According to DFT (PBE), the barium gadolinium zinc sulfide BaGd2ZnS5 [I4/mcm] has an average volume per atom of 22.8 Å^3/atom.
According to r2SCAN meta-GGA, MnP-type VAs [Pnma] (NSP calculation) has a volumetric mass density of 6.90 g cm⁻³, a cohesive energy Ec of 4.34 eV atom⁻¹ and a DOS at the Fermi level of 0.407 per eV per atom. Experiment gives VAs (Pnma) a density of 6.28 g/cm³.
At the r2SCAN meta-GGA level, Li5O3(O2)4 [Imm2] (remark: the magnetic order is undecided) shows a net magnetization of 0.31 Bohr magnetons per atom.
At the r2SCAN meta-GGA level, intermetallic WNi4Be [C2/m] shows a volumetric mass density of 10.79 g cm⁻³, a decomposition energy (negative if stable) of 138 meV/atom, a cohesive energy Ec of 5.12 eV atom⁻¹ and a DOS at the Fermi level of 0.47 per eV per atom.